First-principles data

| crystal | symmetry | functional | remark | result | measured |
|---|---|---|---|---|---|
| V5Fe10Ga4Si (130) surface | No. 87 | DFT (r2SCAN) | - | surface formation energy 2.39 J/m^2 | - |
| ScCu3 | No. 221 | DFT (r2SCAN) | - | net magnetic moment μ 0.00 μ_B/atom | - |
| Ti2MnFeRuCu | P4/nmm | DFT (r2SCAN) | the magnetic order is undecided | net magnetic moment μ 0.05 μ_B/atom | - |
| Rh2Si3Bi | No. 6 | DFT (r2SCAN) | - | ΔH_f -0.51 eV atom⁻¹ | - |
| YZnGaO4 | No. 62 | DFT (r2SCAN) | - | crystal density 5.40 g cm⁻³; energy above the convex hull of competing phases 59 meV/atom; energy of cohesion 5.40 eV atom⁻¹ | - |
| Ni2Sb2Te5 | Cm | r²SCAN+rVV10 | - | layer exfoliation energy 32.4 meV/Å^2 | - |
| Be4Ni3Al5O16 | No. 2 | hybrid DFT (HSE06) | the magnetic order is undecided | maximum local magnetic moment 0.85 Bohr magnetons; magnetisation μ_0M 0.15 T; energy change from FM to the most stable non-FM ordering 0.0 meV per magnetic atom | - |
| VCo3Be2 | No. 164 | DFT (r2SCAN) | - | shear modulus of elasticity 140 GPa; elastic modulus 348 GPa | - |
| LaAuRuO4 | No. 26 | r²SCAN+U | - | ΔH_f -1.84 eV atom⁻¹ | - |
| MoNi2Si2 | C2/c | DFT (r2SCAN) | - | ΔH_f -0.39 eV atom⁻¹ | - |
| AgPtAuO2 | No. 10 | DFT (r2SCAN) | - | crystal density 12.89 g cm⁻³; energy above the convex hull of competing phases 38 meV/atom; energy of cohesion 3.90 eV atom⁻¹; density of states at the Fermi level 0.24 per eV per atom | - |
| CdZn2TeSe2 | No. 9 | AMSET (on r²SCAN's bands) | - | electron mobility (μ_e) of the cell's absorber 482.7 cm²/Vs; hole mobility μ_p in the solar cell 35.7 cm²/Vs | - |
| Ni2ZrO5 | P21/c | r²SCAN+U | the magnetic order is undecided | maximum local magnetic moment 1.66 Bohr magnetons; magnetisation μ_0M 0.00 T; absolute spin polarisation at the Fermi level 0.00 %; energy change from FM to the most stable non-FM ordering -8 meV per magnetic atom | - |
| NbO2 | No. 2 | r²SCANh | - | ΔH_f -2.72 eV atom⁻¹ | NbO2 (I41/a): formation enthalpy -2.751 eV/atom (298 K) |
| CaTcN2 | No. 122 | DFT (r2SCAN) | - | net magnetic moment μ 0.00 μ_B/atom | - |
| ZnB4Sb3 | No. 63 | r²SCAN+rVV10 | - | crystal density 6.00 g cm⁻³; energy above the convex hull of competing phases 280 meV/atom; energy of cohesion 4.15 eV atom⁻¹; density of states at the Fermi level 0.30 per eV per atom | - |
| Sm2Co2Si2B | No. 12 | DFT (r2SCAN) | - | bulk modulus K 108 GPa | - |
| MnScN2 | No. 14 | DFT (r2SCAN) | - | net magnetic moment μ 0.00 μ_B/atom | - |
| CuAl3Te5 | No. 1 | BEEF-vdW | - | calculated E_gap 1.45 eV | - |
| CuMgCrTe3 | P-31m | r²SCAN+rVV10 | - | ΔH_f -0.47 eV atom⁻¹ | - |
| Ni6V2O11 | No. 147 | r²SCAN+U | - | ΔH_f -1.51 eV atom⁻¹ | - |
| Pb2AlOsO6 (110) surface | No. 225 | DFT (r2SCAN) | - | surface formation energy 0.95 J/m^2 | - |
| BaHgSnTe4 | No. 43 | r²SCAN+rVV10 | - | atomic volume 38.0 Å^3/atom | - |
| Bi2SiS5 | No. 2 | HSE06+D3 | - | calculated E_gap 2.36 eV | - |